Computed values

With DFT (r2SCAN), we obtain for B3N2P (space group Imm2) a formation energy from the elements of -0.60 eV per atom.
With MACE-MPA-0 (machine-learned potential), we obtain for LuAlHfO5 (space group Amm2) a formation energy from the elements of -3.47 eV per atom.
Calculations on PtAgCuAl (space group Pmmm) with DFT-PBEsol yield a formation energy from the elements of -0.37 eV per atom.
With PET-MAD-S 1.6 (machine-learned potential), we obtain for YSc₂AlN₄ (yttrium scandium aluminum nitride) (space group No. 139) a formation energy from the elements of -1.81 eV per atom.
Calculations on K2SnGeI6 (space group Pm) with DFT (r2SCAN) yield a formation energy from the elements of -1.05 eV per atom.
With MACE-MPA-0 (machine-learned potential), we obtain for Cu₆SeTe₅ (space group No. 8) a formation energy from the elements of -0.06 eV per atom.
With rSCAN, we obtain for SnPbSSe (space group No. 160) (remark: doubtful: it includes the strain energy of another functional's geometry) a formation energy from the elements of -0.53 eV per atom.
Calculations on In₃GaSe₃S (space group No. 156) with vdW-DF-cx yield a formation energy from the elements of -0.55 eV per atom.
Calculations on intermetallic Ti₂TaWRu₄ (space group No. 123) with DFT (r2SCAN) yield a formation energy from the elements of -0.40 eV per atom.
Calculations on cubic Rb3Bi (space group Fm-3m) with DFT (r2SCAN) yield a formation energy from the elements of -0.47 eV per atom.
Calculations on Zr₃Si₃N₈ (space group No. 6) with PET-OMat-S (machine-learned potential) yield a formation energy from the elements of -1.07 eV per atom.
With WC, we obtain for fresnoite (Ba₂TiSi₂O₈) (remark: doubtful: it includes the strain energy of another functional's geometry) a formation energy from the elements of -3.14 eV per atom.